At the r2SCAN+rVV10 level, the reaction Si2H6(g) → SiH3* + SiH3* (dissociative adsorption; SiH3 goes to the Ga atom and SiH3 to the As atom) at two bonded surface atoms (bare Ga and bare As) on unpassivated clean GaAs(110) surface (1.35 nm² cell) shows a Bader charge on the reacting As atom in the transition state of -0.84 e and a Bader charge on the reacting Ga atom in the transition state of 0.80 e.